Computed values

With r²SCAN+rVV10, we obtain for Sr2BiCoTi2O9 (P3c1) a ΔH_f of -2.76 eV per atom.
Calculations on AsTe3 (R-3m) with r²SCAN+rVV10, for the best-conducting or the mean polarisation yield an E_pl of the lowest plasmon mode (best-conducting or average polarization) of 5.81 eV.
With r²SCAN+rVV10, we obtain for Bi2SnTe4 (bismuth tin telluride) (R-3m) a volume of 34.1 A^3/atom.
Calculations on Ag2WO4 (disilver tungstate) (Pnnm) with r²SCAN with independent particles and HSE06's gap, where absorption reaches 1 per μm (remark: 0.49 eV above the gap) yield a threshold energy hν for an absorption coefficient of 1 per micron of 3.82 eV.